* Ag2RuSc3 (P4/mmm): r²SCAN electrons per atom (filled shells, Sc 3d) 1.8, band centre from the Fermi level (filled shells, Sc 3d) -1.86 eV, electrons per atom (filled shells, Ru 4d) 7.5, band centre from the Fermi level (filled shells, Ru 4d) -2.12 eV, electrons per atom (filled shells, Ag 4d) 9.7, band centre from the Fermi level (filled shells, Ag 4d) -5.39 eV